Calculated properties

We ran HISS on NaIr2 (Fd-3m) (on the lattice of NaPt2) and found that its density of states within about 0.2 eV of the Fermi energy is 0.447 states/eV per atom. When GaInMo2O6 (Pm, No. 6) is calculated with optPBE-vdW, the density of states within about 0.4 eV of the Fermi energy is 0.336 states/eV per atom and the maximum local spin moment is 1.949 Bohr magnetons. We ran optB88-vdW on Sn6STe5 (C2/m, No. 12) (remark: doubtful: the gap is so narrow that the bands may be inverted) and found that its reciprocal of the direction-averaged inverse hole effective mass is 0.061 mₑ. When Au2ScLaO6 (P2/m, No. 10) is calculated with DFT (PBEsol), the VRH shear modulus G is 31.24 GPa, the aggregate Young's modulus Y (VRH) is 85.66 GPa, the Poisson's ratio (Voigt–Reuss–Hill average) is 0.371, the speed of sound (longitudinal, polycrystalline) is 4.405 km s⁻¹, the transverse wave speed c_T in a polycrystalline solid is 1.994 km s⁻¹ and the elastic-constant Debye temperature T_D is 276.1 K.